Computed values

Q: What does r²SCAN give for cubic TaRhCoCu in F-43m, cubic?
A: The average DOS within approximately ±0.2 eV of the Fermi level is 0.277 states/eV per atom, the Fermi velocity averaged over the Fermi surface is 4.107 10⁵ m/s, the Hill-averaged shear modulus G<sub>H</sub> is 60.83 GPa, the Hill Young's modulus E<sub>H</sub> is 168.4 GPa, the c<sub>11</sub> is 268.3 GPa and the c<sub>12</sub> is 229.2 GPa.

Task: estimate the r²SCAN result for tetragonal ScPt<sub>2</sub>Ga<sub>7</sub> in I4/mmm, tetragonal (-1.2% (110) biaxial strain) (remark: doubtful).
Answer: strain-induced change in total energy 2.491 meV atom⁻¹